1. V2MoRu in P4/mmm: DFT-PBEsol lowest optical phonon at the zone centre (negative if imaginary) 145.8 cm⁻¹
2. Cs2Li2SeTe in P4mm: PET-OMAD-S (machine-learned potential) lowest optical phonon at the zone centre (negative if imaginary) 54.46 cm⁻¹, mean lattice thermal conductivity at 300 K 0.899 W/(m K), lattice thermal conductivity across the c axis at 300 K 1.099 W/(m K), lattice thermal conductivity along the c axis at 300 K 0.500 W/(m K), mean lattice thermal conductivity at 300 K with a single isotope of each element 0.904 W/(m K)
3. SrGa2B2N in I4/mmm, at 5 GPa: PET-OMat-S (machine-learned potential) lowest optical phonon at the zone centre (negative if imaginary) 114.6 cm⁻¹
4. In2Ga2S3Se in Cm, +3% (100) biaxial strain, out-of-plane dimension fixed: r²SCAN+D3(BJ) lowest optical phonon at the zone centre (negative if imaginary) 53.26 cm⁻¹
5. In3GaP3Sb in Pmm2: DFT-HSE06 lowest optical phonon at the zone centre (negative if imaginary) 47.05 cm⁻¹
6. Pb4HgS5 in R-3m: PET-MAD-S 1.6 (machine-learned potential) lowest optical phonon at the zone centre (negative if imaginary) 24.99 cm⁻¹
7. GaAlP2 in P2/m: DFT-PBEsol lowest optical phonon at the zone centre (negative if imaginary) 70.63 cm⁻¹, mean lattice thermal conductivity at 300 K 30.54 W/(m K), mean lattice thermal conductivity at 300 K with a single isotope of each element 31.16 W/(m K)
8. Hg2AlBiO6 in R3: MACE-MPA-0 (machine-learned potential) lowest optical phonon at the zone centre (negative if imaginary) 60.04 cm⁻¹
9. YMn2Pb2 in I4/mmm: HISS (remark: not the ground state) lowest optical phonon at the zone centre (negative if imaginary) 40.73 cm⁻¹
10. CsRbAlInO4 in P2/m: SevenNet-0 (machine-learned potential) lowest optical phonon at the zone centre (negative if imaginary) -128.5 cm⁻¹
11. Na2YSbTe4 in P2/m, using the Na2LaSbTe4 cell parameters: DFT-r2SCAN lowest optical phonon at the zone centre (negative if imaginary) 21.82 cm⁻¹, mean electronic relative permittivity 9.374, long-wavelength refractive index (mean over directions) 3.062
12. Heusler TiCu2Al: vdW-DF3-opt2 lowest optical phonon at the zone centre (negative if imaginary) 143.8 cm⁻¹
13. zinc monoselenide (ZnSe) in R3m, (0001) in-plane biaxial strain of +2%: PET-OMat-S (machine-learned potential) lowest optical phonon at the zone centre (negative if imaginary) 43.76 cm⁻¹
14. FrTl2NbS4 in I-42m, [110] axis strained uniaxially by +0.8%: DFT-r2SCAN lowest optical phonon at the zone centre (negative if imaginary) 25.47 cm⁻¹, mean electronic relative permittivity 5.035, long-wavelength refractive index (mean over directions) 2.244
15. tetraarsenic pentasulfide (As4S5) in P21/m, under 4 GPa pressure: rVV10 lowest optical phonon at the zone centre (negative if imaginary) 32.23 cm⁻¹
16. Ta5Fe in P4/mmm, (100) in-plane biaxial strain of +1.2%: DFT-r2SCAN lowest optical phonon at the zone centre (negative if imaginary) 64.41 cm⁻¹